First-principles data

1. ScB₂C [Pmma]: DFT-r2SCAN lattice constant a 5.897 Å, cell parameter along the b axis 3.225 Å, c lattice constant 4.096 Å
2. W₂NCl₈ [P1̄], fluorine at the chlorine position (F_Cl) (site 4 of 4), sublattice concentration 1/24: r2SCAN+rVV10 lattice constant a 6.171 Å, cell parameter along the b axis 6.292 Å, c lattice constant 6.945 Å, mean dopant–nearest-neighbour distance 1.856 Å, ΔV_atom/V_atom -1.022 %
3. BiInAu₃ [P3m1]: DFT-r2SCAN lattice constant a 4.638 Å, c lattice constant 6.231 Å, mass density 13.09 g cm⁻³, avg. NN distance r_NN 2.803 Å, mean Bi–neighbor distance (11 nearest neighbors) 3.245 Å
4. InSc₂N₃ [P4/nmm]: DFT-HSE06 lattice constant a 3.214 Å, c lattice constant 13.67 Å, mass density 5.805 g cm⁻³, avg. NN distance r_NN 2.239 Å, smallest interatomic separation 2.206 Å
5. In₂Zn₂S₅ [R3m], cadmium at the zinc position (Cd_Zn) (site 1 of 2), sublattice concentration 1/8: r2SCAN+D3(BJ) lattice constant a 3.884 Å, c lattice constant 45.49 Å, average distance from the impurity site to the 4 nearest atoms 2.503 Å, ΔV_atom/V_atom 1.242 %
6. ferroelectric LiNbO3 [R3c], Pd substituting for Li, 1 in 14: DFT-r2SCAN lattice constant a 5.164 Å, c lattice constant 13.93 Å, average distance from the impurity site to the 6 nearest atoms 2.312 Å, ΔV_atom/V_atom 1.363 %
7. Bi₄Sr₈OF₂ [I4/mmm], tin at the bismuth position (Sn_Bi) (14-fold site), sublattice concentration 1/8: DFT-r2SCAN lattice constant a 4.965 Å, c lattice constant 36.69 Å, average distance from the impurity site to the 14 nearest atoms 3.684 Å, ΔV_atom/V_atom 0.220 %
8. Pd₄PtRh [C2/m]: DFT-r2SCAN lattice constant a 10.32 Å, cell parameter along the b axis 8.160 Å, c lattice constant 4.756 Å, mass density 13.49 g cm⁻³, avg. NN distance r_NN 2.692 Å, conventional unit-cell parameter β 117.2 degrees
9. rhombohedral bismuth(III) selenide, gadolinium at the bismuth position (Gd_Bi), sublattice concentration 1/14: rVV10 lattice constant a 4.229 Å, c lattice constant 29.14 Å, average distance from the impurity site to the 6 nearest atoms 2.943 Å, ΔV_atom/V_atom -0.069 %
10. GaCo₂Ir₂Mn₂Si [P4̄m2], aluminum at the gallium position (Al_Ga), sublattice concentration 1/4: DFT-r2SCAN lattice constant a 4.135 Å, c lattice constant 5.882 Å, average distance from the impurity site to the 8 nearest atoms 2.559 Å, ΔV_atom/V_atom -0.127 %
11. GeAs2Te4 [R-3m]: rev-vdW-DF2 lattice constant a 4.122 Å, c lattice constant 39.67 Å; vs lab value: a = 4.083, c = 40.38 Å (trigonal)
12. In₄Pd₄Mg₅ [P1̄]: DFT-r2SCAN lattice constant a 3.456 Å, cell parameter along the b axis 8.791 Å, c lattice constant 8.791 Å
13. Ni₃PtGe₄ [Pm]: DFT-r2SCAN lattice constant a 5.407 Å, cell parameter along the b axis 3.517 Å, c lattice constant 5.936 Å, mass density 9.733 g cm⁻³, avg. NN distance r_NN 2.368 Å, conventional unit-cell parameter β 90.11 degrees
14. chrome carbide (Cr₃C₂) [R3̄c]: DFT-r2SCAN lattice constant a 4.866 Å, c lattice constant 13.60 Å
15. Al₂GaN₂P [P1]: DFT-r2SCAN lattice constant a 3.367 Å, cell parameter along the b axis 5.513 Å, c lattice constant 8.978 Å
16. 2H-SnS2 [P-3m1]: r2SCAN+D3(BJ) lattice constant a 3.658 Å, c lattice constant 5.938 Å; vs lab value: a = 3.65, c = 5.88 Å (hexagonal)
17. In₄AsSb₃ [Pm]: DFT-r2SCAN lattice constant a 7.486 Å, cell parameter along the b axis 4.549 Å, c lattice constant 7.875 Å
18. Sb₂S₂Se [C2/m], chlorine at the sulfur position (Cl_S) (3-fold site), sublattice concentration 1/12: r2SCAN+D3(BJ) lattice constant a 14.53 Å, cell parameter along the b axis 3.885 Å, c lattice constant 9.602 Å, average distance from the impurity site to the 3 nearest atoms 2.895 Å, ΔV_atom/V_atom 1.352 %
19. Al₂In₅N₃As₄ [R3m], tin at the indium position (Sn_In) (site 5 of 5), sublattice concentration 1/15: DFT-r2SCAN lattice constant a 3.896 Å, c lattice constant 67.29 Å, mean dopant–nearest-neighbour distance 2.088 Å, ΔV_atom/V_atom 0.640 %
20. Zn₃AuRhIrZr₃ [P3], iron at the iridium position (Fe_Ir), sublattice concentration 1/6: DFT-r2SCAN lattice constant a 7.290 Å, c lattice constant 3.355 Å, average distance from the impurity site to the 9 nearest atoms 2.674 Å, ΔV_atom/V_atom -0.645 %
21. HfBe₂ [P6/mmm], arsenic at the beryllium position (As_Be), sublattice concentration 1/24: DFT-r2SCAN lattice constant a 3.774 Å, c lattice constant 3.189 Å, average distance from the impurity site to the 3 nearest atoms 2.253 Å, ΔV_atom/V_atom 0.573 %
22. In₅CuNi₆ [P6̄m2]: DFT-r2SCAN lattice constant a 5.163 Å, c lattice constant 8.497 Å
23. Sb4Te3 [R-3m], Mn substituting for Sb (6-fold site), 1 in 28: DFT-r2SCAN lattice constant a 4.293 Å, c lattice constant 43.50 Å, average distance from the impurity site to the 6 nearest atoms 2.944 Å, ΔV_atom/V_atom -0.869 %
24. CdPdPt2O6 [Cmmm], Al substituting for Cd, 1 in 4: DFT-r2SCAN lattice constant a 7.125 Å, cell parameter along the b axis 10.08 Å, c lattice constant 3.213 Å, average distance from the impurity site to the 8 nearest atoms 2.207 Å, ΔV_atom/V_atom -1.303 %